Simulation summary

Crystal, System, Functional, Remark, "Core-level Al 2p binding energy (from the Fermi level, calibrated to one measured line) [eV]"
W/a-Al2O3/W junction with (110)-oriented electrodes, "Al atom (bonded to 3 O at 1.80 to 1.91 Å, 1 W at 2.65 Å and 1 Al at 2.81 Å; 2.4 Å into the amorphous Al2O3 from the electrode's outer plane) in a stack", LAK ΔSCF on r2SCAN geometries, "atoms' shifts narrowly missed their lab check; one small model of the interface; the stack has a lower, rebuilt form; the oxide's binding energies are probably too high", 73.55
amorphous Al2O3 capacitor with TiN(001) electrodes and 5.2 excess O atoms per nm², Al atom (bonded to 3 O at 1.72 to 1.77 Å and 1 N at 1.88 Å; bonded to the added N; 2.6 Å into the amorphous Al2O3 from the electrode's outer plane) at interstitial N (1.0 Å outside the electrode's outer plane) in a stack, r2SCAN ΔSCF, "atoms' shifts narrowly missed their lab check; one small model of the interface; the stack has a lower, rebuilt form; includes a wider rearrangement of the stack; atoms move off their sites; the oxide's binding energies are probably too high", 73.61